First-principles data

| Compound | Method | N–N bond distance in the adsorbate [angstrom] |
|---|---|---|
| N2 adsorbed on Al/Cu-terminated θ-CuAl2(101) | rev-vdW-DF2 | 1.10 |